Calculated properties

1. ordered Si0.5Ge0.5 (P6_3mc, no. 186): DFT-r2SCAN theoretical smallest direct gap 0.987 eV
2. lanthanum yttrium oxide (LaYO3) (R-3, no. 148), +1.5% biaxial strain in (11-20), no Poisson relaxation: DFT-HSE06 theoretical smallest direct gap 5.882 eV, energy relative to the unstrained cell 6.050 meV/atom, mean in-plane stress, positive in tension 3.919 GPa
3. Al2Ga2NP3 (Cm, no. 8), +2% biaxial strain in (100), no Poisson relaxation: WC theoretical smallest direct gap 0.422 eV
4. carbon tetraiodide (CI4) (I-42m, no. 121): evGW@r2SCAN theoretical smallest direct gap 3.811 eV, median energy of the optical transitions 9.649 eV
5. Zn3P2O8 (P-1, no. 2), -1.5% uniaxial strain parallel to [010]: N12 theoretical smallest direct gap 3.990 eV
6. potassium silver thallium selenide (KAg2TlSe2) (P-3m1, no. 164): DFT-HSE06 theoretical smallest direct gap 0.901 eV, hole mass (harmonic mean over directions) 0.580 m_e
7. cubic Hf3N4 (I-43d), -1.5% biaxial strain in the (110) plane: QSGW theoretical smallest direct gap 1.991 eV [measured: unstrained Hf3N4 (cubic Th3P4 type, I-43d): band gap 1.8 eV (nearly direct; spectroscopy combined with theory, soft X-ray spectroscopy)]
8. copper titanium chloride (Cu2TiCl6) (R3, no. 146): HSE06+D3(BJ) theoretical smallest direct gap 2.066 eV
9. magnesium cadmium zinc sulfide (MgCdZn4S6) (P3m1, no. 156): DFT-HSE06 theoretical smallest direct gap 2.854 eV, hole mass (harmonic mean over directions) 0.652 m_e
10. Al2CuS3I (Cm, no. 8), uniaxial ε_[100] = +4.5%, ε_⊥ = 0: DFT-HSE06 theoretical smallest direct gap 2.727 eV, energy relative to the unstrained cell 11.77 meV/atom, uniaxial stress, positive in tension 3.577 GPa
11. Pb3SnMgTe5 (R3m), -3% uniaxial strain along [11-20]: N12-SX theoretical smallest direct gap 1.133 eV
12. AgAl3Bi2Se2 (P-4m2): DFT-HSE06 theoretical smallest direct gap 0.383 eV
13. Ga6PAs5 (C2, no. 5), uniaxial ε_[100] = +3%, ε_⊥ = 0: DFT-HSE06 theoretical smallest direct gap 1.163 eV, hole mass (harmonic mean over directions) 0.136 m_e, energy relative to the unstrained cell 8.330 meV/atom, uniaxial stress, positive in tension 3.864 GPa
14. ordered In0.75Al0.25As0.5Sb0.5 (P-4m2, no. 115), +2.4% uniaxial strain parallel to [100]: DFT-HSE06 theoretical smallest direct gap 0.443 eV
15. GeBiSbTe4 (Cm, no. 8), biaxial ε_∥ = -2.4%, (100) plane: DFT-HSE06 theoretical smallest direct gap 0.374 eV [measured: unstrained GeBiSbTe4 (trigonal, R-3m): band gap 0.2 eV]
16. CuO2F (C222_1, no. 20), -3% biaxial strain in (001), no Poisson relaxation: HSE06+D3(BJ) (remark: doubtful) theoretical smallest direct gap 0.883 eV
17. ordered Hf1.5Zr0.5Ni2GaSb (C2, no. 5), uniaxial ε_[001] = +2.4%, ε_⊥ = 0: DFT-r2SCAN theoretical smallest direct gap 0.503 eV
18. ordered HfS1.5Te0.5 (C2/m, no. 12): HSE06+D3(BJ) theoretical smallest direct gap 0.614 eV
19. C6H14As4O4Te2 (P-1): r2SCAN0 theoretical smallest direct gap 2.300 eV
20. Y2In2B3N7 (Imm2, no. 44): BEEF-vdW theoretical smallest direct gap 0.181 eV
21. niobium trisulfide-I, under +1.5% shear between [100] and [010]: GFN1-xTB (tight binding) theoretical smallest direct gap 0.497 eV [measured: unstrained NbS3 (type II, P21/m): band gap 0.38 eV (Peierls (CDW) gap 2Δ, below the Peierls transition, resistivity)]
22. TiCaP2O8 (C2/m, no. 12), biaxial ε_∥ = +1.2%, (100) plane: CAM-B3LYP theoretical smallest direct gap 7.259 eV, median energy of the optical transitions 15.55 eV
23. Cu2ZnSiTe3S (Pc, no. 7): M06-SX theoretical smallest direct gap 1.407 eV, median energy of the optical transitions 5.184 eV
24. ordered GeSe0.25Te0.75 (Cm, no. 8): SCAN theoretical smallest direct gap 0.702 eV